crystal  space group  case  measured  method  remark  result
NaCl-type MgTe  -  +2% [111] uniaxial strain, lateral dimensions fixed  -  PET-OMAD-S+D3(BJ) (machine-learned potential)  -  strain energy 2.548 meV atom⁻¹; uniaxial stress σ (positive in tension) 1.648 GPa
V2Ti3ZrN6  Pmm2  -  -  DFT (PBEsol)  -  distance from nitrogen to the furthest atom in its first coordination sphere 2.218 Å
AlCuAg2  P4/mmm  at 8 GPa  -  PBE+D3(BJ)  -  density of states within about 0.2 eV of the Fermi energy 0.278 states/eV per atom; Fermi velocity averaged over the Fermi surface 11.11 10⁵ m/s
RhCo3  Cmmm  +1.6% biaxial strain in the (010) plane  -  revPBE  -  density of states within about 0.2 eV of the Fermi energy 1.289 states/eV per atom; spin polarisation of the electronic states near the Fermi level -61.05 %; maximum site-projected spin moment 1.846 μB
Ni2Ir2SiGe3  Pm  at 12 GPa  -  DFT (PBEsol)  -  distance from germanium to the furthest atom in its first coordination sphere 2.734 Å; volumetric strain -5.684 %
NaCl-type YAs  -  -  formation enthalpy -77.4 kcal/mol (NaCl structure)  PET-OMat-S (machine-learned potential)  -  heat of formation -1.56 eV atom⁻¹
MoSeTe  P-6m2  +2.25% biaxial strain in the (0001) plane  -  rev-vdW-DF2  -  lattice constant a 3.500 Å; length of lattice vector c 26.92 Å; mass density 7.035 g/cc; mean distance to the closest neighbouring atom 2.643 Å; smallest first-neighbour distance of tellurium 2.730 Å; distance from tellurium to the furthest atom in its first coordination sphere 2.739 Å
K3Cl2Br  P-3m1  (0001) in-plane biaxial strain of +1%  -  DFT (PBE)  -  electron effective mass 0.38 mₑ
MnNaK3Cl6  R-3c  (0001)-layered antiferromagnetic order  -  PBE+U  -  magnetic moment per atom 0.00 Bohr magnetons per atom
Zn3CaO4  Amm2  -  -  MACE-MPA-0 (machine-learned potential)  -  frequency of the lowest Γ-point optical mode (negative values denote imaginary frequencies) 74.96 1/cm
VNbC2  P4/mmm  -  -  DFT (r2SCAN)  -  density of states within about 0.2 eV of the Fermi energy 0.492 states/eV per atom; Fermi velocity averaged over the Fermi surface 5.292 10⁵ m/s
HgCdBr4  -  2D sheet, +0.8% in-plane uniaxial strain perpendicular to the shortest lattice vector  -  DFT (PBE)  doubtful  hole conductivity effective mass (directional harmonic mean) 1.008 mₑ